First-principles data

diamond-cubic Ge in Fd-3m, interstitial Mg, charge +2
functional: r2SCAN meta-GGA
diagonal element of the isotropic on-site force-constant matrix of Mg: 6.1 eV/Å²

4H-SiC in P63mc, interstitial Mg, 4H polytype, charge +2
functional: HSE06 hybrid DFT
remark: from a small supercell, whose images affect the defect strongly
on-site force constant of Mg along the softest direction: 17.8 eV/Å²
on-site IFC of Mg (intermediate axis): 26.1 eV/Å²
on-site IFC of Mg (stiffest axis): 26.1 eV/Å²

cubic BAs in F-43m, interstitial Mg, charge +2
functional: r2SCAN meta-GGA
diagonal element of the isotropic on-site force-constant matrix of Mg: 16.0 eV/Å²

wurtzite BeO in P63mc, Mg on Be's site, charge -2
functional: HSE06 hybrid DFT
on-site force constant of Mg along the softest direction: 17.2 eV/Å²
on-site IFC of Mg (intermediate axis): 19.3 eV/Å²
on-site IFC of Mg (stiffest axis): 26.8 eV/Å²